Compound	Symmetry	Case	Theory	Remark	Result
Rh4VMg3	R-3m	Au(Rh) center (next to 7 Mg, 6 Rh and 1 V), 1 in 16	r2SCAN+rVV10	-	density of states within about 0.4 eV of the Fermi level 0.412 states/eV per atom
A15 triniobium aluminide	-	-	r2SCAN	-	density of states within about 0.4 eV of the Fermi level 1.224 states/eV per atom
Zn3PtY2	Pmm2	Cd(Zn) center (next to 2 Pt and 1 Zn), 1 in 24	vdW-DF3-opt1	-	density of states within about 0.4 eV of the Fermi level 0.647 states/eV per atom
RhMnCuSe4	Imma	Sb(Se) center (next to 1 Cu, 2 Mn and 1 Rh), 1 in 16	HSE06	not the ground state	density of states within about 0.4 eV of the Fermi level 0.268 states/eV per atom; spin polarisation near the Fermi level 45.03 %; net spin moment of the cell 11.85 μB; largest spin moment on one atom 3.904 μB